Computed values

[HSE] CsUTiSe₅ (Pmma, #51): computed band gap = 0.0 eV
[r2SCAN+rVV10] NaLiHfCl6 (P-31c): Bader volume averaged over Na sites = 9.3 Å³, Bader volume averaged over Li sites = 3.6 Å³, Bader volume averaged over Hf sites = 11.4 Å³, Bader volume averaged over Cl sites = 31.2 Å³
[r²SCAN] Sc₂ZrFe₉ (R-3m, #166): average Bader charge of Sc = 1.44 e, average Bader charge of Zr = 1.57 e, average Bader charge of Fe = -0.50 e
[r²SCAN] Sc₄IrPd₂ (R-3m, #166): cell volume per atom = 19 A^3/atom
[r2SCAN+rVV10] Cs4LaAc3S8 (R-3m): band gap pressure coefficient = -39.0 meV/GPa, computed volumetric deformation potential of the energy gap = 1.53 eV, bulk modulus under hydrostatic loading = 39.2 GPa
[r²SCAN] FeCo3 (I4/mmm): computed band gap = 0.0 eV
[r2SCAN+U] NiSbO₂ (C222₁, #20): m*h,a = 0.40 m₀, hole mass parallel to the c-axis = 3.0 m₀, m*h,b = 21 m₀
[r2SCAN+U] Co5O8 (C2): 44 component of the elastic stiffness tensor in Voigt notation = 91.4 GPa, 55 component of the elastic stiffness tensor in Voigt notation = 88.3 GPa, 66 component of the elastic stiffness tensor in Voigt notation = 88.6 GPa, 15 component of the elastic stiffness tensor in Voigt notation = 0.3 GPa, 25 component of the elastic stiffness tensor in Voigt notation = -3.4 GPa, 35 component of the elastic stiffness tensor in Voigt notation = 0.0 GPa
[HSE] Ca₄O₃F₂ (C2/m, #12): computed band gap = 5.6 eV
[r2SCAN+rVV10] La₃GeS₆ (Cmc2₁, #36): Bader volume averaged over La sites = 21.3 Å³, Bader volume averaged over Ge sites = 17.5 Å³, Bader volume averaged over S sites = 30.4 Å³
[r²SCAN] Li₄AgNp₃Se₈ (R-3m, #166): D(EF) with spin-orbit interaction = 0.40 per eV per atom
[r2SCAN shifted to the HSE06 gap] Ga₄GeS₇ (Pc, #7): photon energy hν at the 1 per micron onset of direct absorption = 3.53 eV, computed blueshift of the absorption onset from the bandgap = 0.26 eV, photon energy hν at the 10 per micron onset of direct absorption = 3.91 eV, direct absorption coefficient at 589 nm = 0.00 per μm, theoretical maximum power conversion efficiency of a 0.5 μm thick solar cell from direct absorption = 1.3 %
[r2SCAN+rVV10 shifted to the HSE06 gap] USI₃ (Imma, #74): computed blueshift of the absorption onset from the bandgap = 0.26 eV, photon energy hν at the 10 per micron onset of direct absorption = 2.30 eV, direct absorption coefficient at 589 nm = 3.9 per μm, theoretical maximum power conversion efficiency of a 0.5 μm thick solar cell from direct absorption = 22.9 %
[r²SCAN] ordered Ta₀.₅Nb₀.₅Pd₂ (Pmmm, #47): average Bader charge of Ta = 1.32 e, average Bader charge of Nb = 1.24 e, average Bader charge of Pd = -0.64 e
[r2SCAN+rVV10] SrLa₄Se₅ (C2/m, #12): plasma frequency ωp = 3.61 eV, RMS Fermi velocity = 5.34 ×10⁵ m/s, interconnect figure of merit ρλ = 21.0 ×10⁻¹⁶ Ω m², smallest intraband plasma frequency = 2.89 eV, maximum Drude plasma frequency = 4.18 eV, figure of merit ρλ along the optimal transport axis = 17.0 ×10⁻¹⁶ Ω m²
[HSE] Li₃Ce₃InS₈ (R-3m, #166): computed band gap = 1.3 eV
[r²SCAN] FrIn₅S₈ (C2/m, #12): energy separation ΔE to the next valence band = 0.03 eV
[r²SCAN] Ti₃MoMn (Cmcm, #63): (ρλ)_max (worst transport axis) = 26.2 ×10⁻¹⁶ Ω m²
[r2SCAN+rVV10] C₇H₇BN₂O (P2₁/c, #14): energy separation ΔE to the next valence band = 0.00 eV
[r²SCAN] Cu₂Ga (P-62m, #189): minimum copper–gallium bond distance d_min = 2.45 Å
[r²SCAN] FeRuRh2Ir4 (P4/mmm): 11 component of the elastic stiffness tensor in Voigt notation = 486 GPa, 12 component of the elastic stiffness tensor in Voigt notation = 237 GPa, 13 component of the elastic stiffness tensor in Voigt notation = 220 GPa, 33 component of the elastic stiffness tensor in Voigt notation = 473 GPa, 44 component of the elastic stiffness tensor in Voigt notation = 218 GPa, 66 component of the elastic stiffness tensor in Voigt notation = 232 GPa
[r²SCAN] Pt₃Ge (Cmcm, #63): Vzz at the Ge nucleus = -10.1 ×10²¹ V/m², Ge quadrupolar asymmetry parameter ηQ = 0.19, magnitude of the Ge quadrupole coupling constant = 48.1 MHz, max. NQR freq. (Ge) = 7.99 MHz
[r2SCAN+U+rVV10] Tl₄VBr₇ (C2/m, #12): electron effective mass along [001] = 13 m₀, effective electron mass in the b direction = 38 m₀
[r²SCAN] Ag₄Mo₂O₉ (P-1, #2): cell volume per atom = 13 A^3/atom